First-principles data

| compound | space group | theory | transverse sound velocity v_t of the polycrystalline aggregate [km s⁻¹] | elastic Debye temperature θ_D [K] |
|---|---|---|---|---|
| Cd4Zn2SeSTe4 | C2 | PET-OMAD-S (machine-learned potential) | 1.691 | 183.4 |